tetragonal Ti₅Ru₄Al (P4/mmm, #123), (110) surface, d_slab = 8.7 Å by r²SCAN => work function 4.62 eV
tetragonal Ta₄NbW (P4/mmm, #123) by r2SCAN+SOC => volume 17.6 Å³ per atom